Simulation summary

formula & system & theory & remark & XPS chemical shift of Co 2p3/2 from the substrate component [eV] & Co 2p3/2 core-level shift excluding final-state screening, relative to the same line of the substrate [eV] & final-state relaxation term in BE(Co 2p3/2) − BE(substrate Co 2p3/2) [eV] \\
\hline
clean Co(0001) & surface Co atom (bonded to 9 Co, and to Si of the adsorbate; 0.1 Å below the adsorbate-free surface's top heavy atom) beside reacted Si2Cl6 (split into Cl3Si2 (on Co) and 3 × Cl (on Co)), surface coverage 1.19 nm⁻² & r2SCAN ΔSCF on r2SCAN+rVV10 geometries & its lab check passed, but had no case like this; other products may be lower; about the mean of a spin-split line & 0.00 & -0.11 & 0.11 \\